Simulation summary

| Formula | Functional | n-type DOS effective mass md* at the G₀W₀ level [m0] |
|---|---|---|
| orthorhombic TaBiO₄ | G₀W₀@r²SCAN, with spin-orbit coupling where it matters, at 300 K | 2.59 |